Within HSEsol+SOC, Mg₃YScCo₂ [No. 12] (remark: doubtful: it includes the strain energy of another functional's geometry) is found to have a mixing energy relative to Mg₃Y₂Co₂ and Mg₃Sc₂Co₂ in the Cmmm structure of 14.23 meV/atom.